Computed values

Diffusion of interstitial chlorine in 3C-SiC (1+ charge state) was studied in RPA+ on HSE06's orbitals (remark: this method missed its lab check), where its migration barrier (in all three dimensions) equals 1.75 eV.
Cu migration by the interstitial mechanism in Al2O3 (corundum, charge +2, unpaired electrons: 1) was studied in hybrid DFT (HSE06) (remark: this method missed its lab check), where its migration barrier (in all three dimensions) equals 2.06 eV.
Diffusion of interstitial scandium in rocksalt ScN in Fm-3m (ion charge: 3, path: the easiest) was studied in r2SCAN on a learned potential's paths, where its migration barrier equals 1.48 eV.
Within DFT (r2SCAN), the titanium–vacancy pair moving on the gallium sublattice in β-Ga2O3 (2- charge state) (remark: this method missed its lab check) is found to have a migration barrier (along [0 1 0]) of 2.47 eV.
Within RPA+ on r2SCAN's orbitals, diffusion of interstitial antimony in ordered zincblende InGaAs2 (1+ charge state) (remark: The search reached its limit of time before it had tried every likely hop, so a lower path is likelier than usual) is found to have a migration barrier (along [1 0 0]) of 0.95 eV.
Diffusion of interstitial copper in Heusler ScCu2In in Fm-3m (path: the easiest) was studied in r2SCAN on a learned potential's paths, where its migration barrier equals 0.09 eV.
Pt migration by the vacancy mechanism in Cu in Fm-3m (fcc, on Cu's site, paired with a vacancy of Cu) was studied in DFT (r2SCAN), where its migration barrier (in all three dimensions) equals 1.20 eV, its top of the highest hop in which the guest moves equals 1.20 eV, its activation energy of diffusion equals 2.34 eV, its vacancy formation energy equals 1.18 eV and its solute-vacancy binding energy (positive if they attract) equals 0.04 eV. In experiments on Cu (Fm-3m), the activation energy of diffusion is 2.42 eV (for Pt, at 0.85-0.99 of melting point).
O migration by the vacancy mechanism in Sr2CoSbO6 in C2/m (charge: -2, path: the easiest) was studied in r2SCAN+U on a learned potential's paths, where its migration barrier equals 0.81 eV.
Within hybrid DFT (HSE06), diffusion of interstitial vanadium in GaP (neutral charge state, unpaired electrons: 5) is found to have a migration barrier (in all three dimensions) of 0.85 eV.
The nitrogen–vacancy pair moving on the oxygen sublattice in bixbyite Y2O3 (1- charge state) was studied in hybrid DFT (HSE06) (remark: At the highest saddle the closed shell isn't the lowest electronic state; this method missed its lab check), where its migration barrier (in all three dimensions) equals 2.62 eV.
Within DFT (r2SCAN), the germanium–vacancy pair moving on the tantalum sublattice in bcc Ta is found to have a migration barrier (in all three dimensions) of 0.94 eV, a top of the highest hop in which the guest moves of 0.64 eV, an activation energy of diffusion of 3.52 eV, a vacancy formation energy of 3.05 eV and a solute-vacancy binding energy (positive if they attract) of 0.46 eV.
Diffusion of interstitial beryllium in ZnTe (2+ charge state) was studied in DFT (r2SCAN) (remark: this method missed its lab check), where its migration barrier (in all three dimensions) equals 0.72 eV.